According to r²SCAN shifted to the HSE06 gap, AgCdF6 (space group P-1) has a refractive index at 589 nm (nearly perpendicular to the bc plane) of 2.15, a refractive index at 589 nm (at 26° from b) of 2.40 and a refractive index at 589 nm (at 51° from c) of 2.46.
According to r²SCAN, CuO₄Se (space group No. 2) has a log moment slope with log volume of 0.00 and a hydrostatic bulk modulus of 21.3 GPa.
At the r²SCAN level, As₄HfNi₂Pt₂Zr₂ (space group No. 6) shows an electrons per atom (filled shells, Hf 5d) of 3.0, a band centre from the Fermi level (filled shells, Hf 5d) of -3.47 eV, an electrons per atom (filled shells, Zr 4d) of 3.1, a band centre from the Fermi level (filled shells, Zr 4d) of -3.11 eV, an electrons per atom (filled shells, Ni 3d) of 8.9 and a band centre from the Fermi level (filled shells, Ni 3d) of -2.39 eV.
At the r²SCAN+rVV10 level, HISTh (space group No. 160) shows a field gradient Vzz (Th) of 26.2 ×10²¹ V/m², a field gradient's asymmetry (Th) of 0.00, a quadrupole coupling size (Th) of 1970 MHz, a highest NQR line (Th) of 591 MHz, a field gradient Vzz (H) of -0.46 ×10²¹ V/m² and a field gradient's asymmetry (H) of 0.00.